Zr5Nb3Pd2 (Amm2) by WC (remark: doubtful: it includes the strain energy of another functional's geometry) → energy of mixing from Nb4Pd and Zr4Pd in the Fmmm structure 100.9 meV/atom